DFT results

VWB<sub>2</sub> (I4<sub>1</sub>md, #109) / DFT (r2SCAN) / ΔH<sub>f</sub>: -0.70 eV atom⁻¹
MgZn<sub>2</sub>GaN<sub>3</sub> (R3m, #160) / DFT (r2SCAN) / compression modulus: 152 GPa
CoRh<sub>3</sub>O<sub>6</sub> (R3m, #160) / r2SCAN+U (remark: the magnetic order is undecided) / total magnetic moment per atom: 0.07 Bohr magnetons per atom
Ni<sub>3</sub>In<sub>2</sub>Bi<sub>5</sub> (P4/mmm, #123) / r2SCAN+rVV10 / cell volume per atom: 22.3 Å3/atom
Cu<sub>5</sub>O<sub>4</sub> (P-1, #2) / hybrid DFT (HSE06) / calculated energy band gap: 1.81 eV
NbP2Se7 (C2/m), no spin / r2SCAN+rVV10 / cell volume per atom: 27.6 Å3/atom
Ti<sub>4</sub>MnInGaAl (Pmmm, #47), double counting: fixed, bands: pbesol, kelvin: 600 / PBEsol+DMFT at 600 K with a fixed double counting / minimum of the magnetic-ion character at the VBM and at the CBM (DMFT, 0 if gapless or if the gap is set by a wide band): 0.00 %
La4Co3GeC3 (Pm-3n) / DFT (r2SCAN) / D<sub>calc</sub>: 6.62 g/cc / ΔE vs. competing phases: 68 meV per atom / cohesive energy (E<sub>coh</sub>): 5.47 eV atom⁻¹ / N(E<sub>F</sub>): 0.56 per eV per atom
InBS<sub>3</sub> (Cc, #9) / r2SCAN+rVV10 / D<sub>calc</sub>: 3.80 g/cc / ΔE vs. competing phases: 84 meV per atom / cohesive energy (E<sub>coh</sub>): 4.18 eV atom⁻¹
TaRu<sub>3</sub>B (Pm-3m, #221), (310) surface plane / DFT (r2SCAN) / surface energy γ: 2.78 J m-2
LaCuO3 (Pnma) / r2SCAN+U / ΔH<sub>f</sub>: -2.27 eV atom⁻¹
ordered Ba0.5Sr0.5HfN2 (No. 11) / DFT (r2SCAN) / cell volume per atom: 17.2 Å3/atom
TiW<sub>2</sub>CoB<sub>3</sub> (Cmcm, #63) / the RPA on formation and cohesion (on r2SCAN's orbitals) / E<sub>coh</sub> (RPA): 6.65 eV atom⁻¹
Cr<sub>2</sub>SiOSe<sub>4</sub> (P-1, #2) / r2SCAN+rVV10 / D<sub>calc</sub>: 4.68 g/cc / ΔE vs. competing phases: 88 meV per atom / cohesive energy (E<sub>coh</sub>): 4.35 eV atom⁻¹ / N(E<sub>F</sub>): 0.21 per eV per atom
BaRuO<sub>4</sub> (P2<sub>1</sub>/c, #14) / DFT (r2SCAN) / compression modulus: 49 GPa
Ba<sub>2</sub>AuBi (Fm-3m, #225) / r2SCAN+rVV10 / compression modulus: 35 GPa